Simulation summary

Compound, Symmetry, Case, Functional, Remark, Result
silver hafnium tungsten oxide (Ag2HfWO6), No. 146, -, MGGAC, doubtful, hole mass (harmonic mean over directions) 2.249 m_e
strontium yttrium telluride (SrY2Te4), No. 10, -, TASK, -, hole mass (harmonic mean over directions) 0.428 m_e
montroydite (HgO), -, -1.6% equibiaxial strain in (010), rev-vdW-DF2, doubtful, hole mass (harmonic mean over directions) 1.208 m_e
scandium silver selenide (ScAgSe2), No. 164, +1.5% equibiaxial strain in (10-10), DFT-r2SCAN, -, "hole mass (harmonic mean over directions) 0.301 m_e; energy relative to the unstrained cell 3.202 meV/atom; mean in-plane stress, positive in tension 1.572 GPa"
Li4SrAs2, R-3m, -, DFT-PBEsol, -, hole mass (harmonic mean over directions) 0.339 m_e
cesium neptunium iodide (Cs2NpI6), No. 225, -, PBEsol+SOC, -, "hole mass (harmonic mean over directions) 3.096 m_e; largest spin moment on one atom 2.939 μB; largest orbital moment on one atom, in size 3.906 μB"
TeF6, Im-3m, at 6 GPa, MN15-L, doubtful, hole mass (harmonic mean over directions) 4.428 m_e
K-Ba-Bi compound KBaBi, No. 216, -, DFT-PBEsol, doubtful, hole mass (harmonic mean over directions) 0.983 m_e
lithium ruthenium oxide (Li5RuO4), No. 12, -, DFT-PBEsol, doubtful: the gap is so narrow that the bands may be inverted, hole mass (harmonic mean over directions) 2.440 m_e
CBr2Se4, Pna21, +1.5% uniaxial strain along [010], v2-sregTM, -, hole mass (harmonic mean over directions) 1.998 m_e
C50H48N6O2, No. 2, -, DFT (LDA), doubtful, hole mass (harmonic mean over directions) 6.301 m_e
C15H15N3O2, No. 2, at a pressure of 3 GPa, r2SCAN+D3(BJ), -, hole mass (harmonic mean over directions) 2.157 m_e
silver copper aluminum sulfide (AgCuAl2S4), No. 121, "(001) biaxial strain, ε_∥ = +1.5%, ε_⊥ = 0", SCAN, -, hole mass (harmonic mean over directions) 0.757 m_e
Pb5S2SeTe2, No. 107, +0.8% equibiaxial strain in (110), LAK, -, "hole mass (harmonic mean over directions) 0.401 m_e; energy relative to the unstrained cell 1.025 meV/atom; mean in-plane stress, positive in tension 0.604 GPa"
silver copper oxide (AgCu7O4), No. 12, -, vdW-DF-cx, -, hole mass (harmonic mean over directions) 0.784 m_e
Cd3STe2, No. 44, -1% equibiaxial strain in (001), DFT-PBEsol, -, "hole mass (harmonic mean over directions) 0.146 m_e; energy relative to the unstrained cell 0.936 meV/atom; mean in-plane stress, positive in tension -0.448 GPa"
Mo2W2S2Te5Se, No. 8, -, rev-vdW-DF2, -, hole mass (harmonic mean over directions) 1.371 m_e
lithium aluminum selenide (LiAlSe2), No. 122, -1.6% uniaxial strain parallel to [100], SCAN, -, hole mass (harmonic mean over directions) 0.612 m_e
barium gallium tantalum oxide (Ba2GaTaO6), No. 225, -, DFT-r2SCAN, doubtful, hole mass (harmonic mean over directions) 1.298 m_e
barium hafnium oxide (Ba4Hf3O10), No. 139, -, LAK, doubtful, hole mass (harmonic mean over directions) 1.487 m_e
sodium niobium sulfide (NaNbS2), No. 187, -1% equibiaxial strain in (0001), DFT-r2SCAN, -, "hole mass (harmonic mean over directions) 0.668 m_e; energy relative to the unstrained cell 2.402 meV/atom; mean in-plane stress, positive in tension -2.176 GPa"
PbSnCaSrTe4, No. 10, +3% axial strain along [010] at fixed cross-section, GLLB-SC, -, hole mass (harmonic mean over directions) 0.397 m_e
Ge4Se3Te, Pm, +1.6% uniaxial strain along [010], r2SCAN+rVV10, -, "hole mass (harmonic mean over directions) 0.352 m_e; energy relative to the unstrained cell 1.041 meV/atom; uniaxial stress, positive in tension 0.793 GPa"
calcium gallium oxide (CaGa4O7), No. 15, +1.5% axial strain along [010] at fixed cross-section, DFT-r2SCAN, doubtful, hole mass (harmonic mean over directions) 1.817 m_e
nickel palladium tin sulfide (NiPdSn2S6), No. 8, lattice parameters set to PdPtSn2S6 values, optB88-vdW, -, hole mass (harmonic mean over directions) 2.254 m_e
barium zirconium titanium oxide (Ba3ZrTi2O9), No. 38, -, r2SCAN-L, doubtful, hole mass (harmonic mean over directions) 1.487 m_e
potassium niobium oxide (KNbO3), No. 99, "(110) biaxial strain, ε_∥ = +2%, ε_⊥ = 0", DFT-HSE06, doubtful, hole mass (harmonic mean over directions) 1.462 m_e
Mg3As2, C2/m, -, DFT-r2SCAN, -, hole mass (harmonic mean over directions) 0.402 m_e
YLaSi2O7, No. 12, "C2 configuration, 67% heteroatomic pairs", DFT-PBEsol, doubtful, hole mass (harmonic mean over directions) 2.530 m_e
AuNa2K3O2Te, No. 115, -, TM, -, hole mass (harmonic mean over directions) 1.471 m_e
beryllium mercury zinc selenide (BeHgZn2Se4), No. 160, +1% uniaxial strain parallel to [0001], DFT-r2SCAN, -, "hole mass (harmonic mean over directions) 0.310 m_e; energy relative to the unstrained cell 0.764 meV/atom; uniaxial stress, positive in tension 1.097 GPa"
SbAlBr6, C2/m, -, r2SCAN+D3(BJ), doubtful, hole mass (harmonic mean over directions) 1.841 m_e